| Formula | Symmetry | System | Theory | Remark | Valence band maximum below the vacuum level [eV] |
|---|---|---|---|---|---|
| HfGeN2O (010) surface | Cc, #9 | 12.5 Å thick | TPSS | - | 4.52 |
| ordered Sb2S1.5Te1.5 (010) surface | C2/m, #12 | 8.1 Å thick | revPBE | - | 4.54 |
| AlIn2GaSe4 | - | sheet | hybrid DFT (HSE06) | doubtful | 6.50 |
| 1T-platinum diselenide | P-3m1, #164 | isolated sheet, thickness of 3 layers | rev-vdW-DF2 | - | 5.01 |